According to r²SCAN+rVV10, the (114̄) face of CsTaI₆ (space group No. 15) has a surface energy of 0.21 J/m2.
At the r2SCAN level, the (11-20) surface of PtB (space group P-3m1) shows a surface energy of 1.91 J/m2.